DFT results

With r2SCAN meta-GGA, we obtain for Cr substituting for Rh at the Σ3 (111)[1-10] symmetric tilt grain boundary in RhAl with the CsCl structure (most stable site, one solute atom per 0.61 nm²) a d_min(Cr-Al) at the Cr solute of 2.77 Å, a d_min(Cr-Rh) at the Cr solute of 3.08 Å, a Hirshfeld magnetic moment on the Cr solute atom of 3.54 μB and a volume of the Voronoi polyhedron around the Cr solute of 16.9 Å3.

With r2SCAN ΔSCF on HSE06+D3(BJ) geometries, we obtain for a Mo atom (bonded to 5 S at 2.36 to 2.40 Å and 1 Cl at 2.81 Å; bonded to the added Cl; 3.0 Å into the monolayer MoS2 from the other interface) at Cl on S's site with added H (charge 0; spin moment 2 μB; 0.5 Å into the monolayer MoS2 from the interface) in a stack of amorphous HfO2 on single-layer MoS2 (remark: atoms' shifts narrowly missed their lab check; one small model of the interface; the mean of any spin-split line) a chemical shift of the Mo 3d line relative to its mean in defect-free monolayer MoS2 of -0.76 eV.

Calculations on a ruthenium atom occupying a zinc lattice site in ZnO (net spin 5 μB at charge +1 and 4 μB at charge 0) with HSE06 hybrid DFT yield a configuration coordinate displacement ΔQ for the +1/0 transition of 2.55 amu^½ Å and a maximum atomic displacement between charge states +1 and 0 of 0.19 Å.

Calculations on a nickel atom occupying a titanium lattice site in rutile TiO2 (P42/mnm, #136) (charge +2, spin 1, about Cs symmetry, nucleus: O with 1 Ni at 1.85 Å and 2 Ti at 1.95 to 1.98 Å, 2.79 Å from the atom with the most spin, mean of 2 alike) with r2SCAN on HSE06 geometries (remark: a lower, rearranged state exists; the ground state is unsure) yield a ¹⁷O NQCC of -7.15 MHz and an integrated spin magnetization in the atom's Voronoi volume of -0.005 electrons.

Calculations on perovskite CaTiO3:Bi,Sc (4 Bi_Ca + 4 Sc_Ti per 8 f.u.) (one quasi-random cell, stress-free, space group Cc, pseudocubic axes a ≤ b ≤ c) with GGA-PBEsol (remark: the same calculation in r2SCAN+rVV10 missed its lab check; the perovskite cell's tilts and polarity may come from its cation order; the cell is polar, so this may be a frozen ferroelectric's response) yield a frequency of the soft mode polarized along a of 165 cm⁻¹, a frequency of the soft mode polarized along b of 165 cm⁻¹, a soft-mode frequency (E ∥ c) of 50 cm⁻¹, a Δε_soft/ε_ion along a of 0.09, a b-axis soft-mode contribution normalized to the b-axis ionic dielectric constant of 0.09 and a relative weight of the soft mode in the phonon part of the permittivity (E ∥ c) of 0.20.

Calculations on the reaction RhCp(CO)2* + O* → Rh(CO)2* + cyclo[CH(O)CHCHCHCH]* on Rh(211) precovered with 7.9 O per nm² (1.78 nm² cell) with RPBE//rev-vdW-DF2 (remark: the layer rearranges into a higher form than its reference, and a lower one may exist; an adsorbate's ring lies on the surface, and has nearly left its metal) yield a transition-state energy relative to the separately adsorbed reactants of 1.68 eV.

With r2SCAN meta-GGA, we obtain for Na on Ca's site next to interstitial F in CaF2 (Fm-3m) (in its lowest form at each charge) (remark: one charge would lose its carrier to a band; not checked against measurements) a (0/+1) CTL above the VBM of -0.12 eV, a pressure coefficient of the (+1/0) transition level relative to the valence band maximum of -13 meV/GPa and a pressure coefficient of E_C − ε(+1/0) of 80 meV/GPa.

With r2SCAN meta-GGA, we obtain for a Zn atom (bonded to 3 O and 1 H; to 3 O without the defect; 1.74 Å from the defect) at interstitial H (charge -1; as H on metal; nearest metals Ga at 1.6 Å, Zn at 1.7 Å, Zn at 2.8 Å, Ga at 3.1 Å and Zn at 3.4 Å) in amorphous Ga-Zn oxide (Ga:Zn = 1:2) (remark: such values missed their lab check; a learned potential made the glass; usually not the lowest form at this charge; includes a lasting rearrangement of the glass) a ⁶⁷Zn NMR quadrupolar coupling parameter C_Q of -24.8 MHz and a quadrupolar asymmetry parameter η_Q of 0.65.

With rev-vdW-DF2 with spin-orbit coupling, we obtain for HfSSe (Se-Hf-S from the top) on GaSe in the AbbA CaB stacking (sites lettered from the bottom, anions in capitals, strained to a common lattice) (remark: not checked against measurements) an E_v(Γ) vs. top-surface vacuum level of -5.910 eV, a contribution of layer 1 from the bottom to the valence band maximum of 2 %, a contribution of layer 2 from the bottom to the valence band maximum of 98 %, a conduction band minimum at M relative to the top vacuum level of -5.192 eV, a proportion of the conduction-band-edge state localised in layer 1 from the bottom of 1 % and a proportion of the conduction-band-edge state localised in layer 2 from the bottom of 99 %.

Calculations on a Zn atom (neighbours O at 1.84, 1.87 and 1.96 Å; nearest metal Zn at 2.79 Å) in amorphous In-Ga-Zn oxide (In:Ga:Zn = 1:2:1) (defect-free, quenched sample 8) with HSE06 ΔSCF on r2SCAN geometries (remark: not checked against measurements; a learned potential made the glass) yield a Zn 2p core-level shift (CLS) from the mean Zn binding energy in the pristine film of 0.10 eV.

With LAK on r2SCAN geometries, we obtain for an O atom (bonded to 1 Ga and 3 Zn; to 4 Zn without the defect; 2.68 Å from the defect) at an O vacancy with one H 2.2 Å away (charge -1; as H on metal; the missing O was bonded to 1 Ga and 3 Zn; the metals nearest to the vacant site are Ga at 1.5 Å, Zn at 1.7 Å, Zn at 1.8 Å, Zn at 2.0 Å and Ga at 3.3 Å) in a-GaZnO (Ga:Zn = 1:1) (remark: such values missed their lab check; a learned potential made the glass; metals trap two of the electrons) a ¹⁷O C_Q of 1.65 MHz.

With HISS, we obtain for the •Si≡Si3 defect near the HfO2/Si(001) interface (0.6 Å into the Si from interface 1, the upper (001) face of Si against HfO2, total charge 0, reaction: Si-H + H′2 → Si-H′ + HH′) (remark: one path at one site in one model; an end point may not be fully relaxed; the same calculation in HSE06 missed its lab check) an energy change of the reaction (products minus reactants) of 0.11 eV.

Calculations on interstitial O near the interface of amorphous SiO2 on amorphous InGaZnO4 (1.8 Å into the amorphous InGaZnO4 from interface 1, bonded to 1 In + 1 Si + 1 Zn at charge +2, bonded to 1 In + 1 Si + 1 Zn at charge -2) with r2SCAN meta-GGA (remark: one site in one model; shallow levels aren't counted; includes a wider rearrangement of the stack; the defect moves or rebonds away from this site; its depth differs with its charge) yield a lowest-formation-energy charge state with the Fermi level at the valence band edge of amorphous InGaZnO4 of 1 e and a stable defect charge for the Fermi level at the bottom of the conduction band of amorphous InGaZnO4 of -2 e.

Calculations on the etch step *GaF2 + HF(g) → *GaF2-F + H (on 1 N) (HF splitting its H-F bond) on GaN(0001), with three F for every four top Ga atoms (1.05 nm² cell) with rev-vdW-DF2//r2SCAN+rVV10 (remark: not checked against measurements; the polar slab has an unscreened field) yield a reaction barrier with respect to the adsorbed reactant of 1.50 eV and a transition-state energy vs. reactants at infinite separation of 0.47 eV.

With GGA-PBEsol, we obtain for the carbon-magnesium pair (C_B–Mg_B) in hexagonal BN (at the measured lattice, charge 0, C1 symmetry, local vibrational mode: the only one, mainly a stretch of N-C) (remark: may lie within the host's longitudinal optical band) a harmonic wavenumber of 1584 cm⁻¹.

Calculations on the reaction BH3* → BH2* + H* on Ru(0001) precovered with 1.3 hfac per nm² (1.59 nm² cell, hfac: hexafluoroacetylacetonate) with harmonic transition-state theory on r2SCAN+rVV10//rev-vdW-DF2 (remark: the same calculation in rev-vdW-DF2 missed its lab check on clean surfaces' barriers) yield a log10 of the forward rate constant in s⁻¹ at 200 °C of 11.2, a log10 of the forward rate constant in s⁻¹ at 300 °C of 11.6, a log10 of the forward rate constant in s⁻¹ at 400 °C of 11.9 and a log10 of the reverse rate constant in s⁻¹ at 300 °C, per site at unit coverages of 11.5.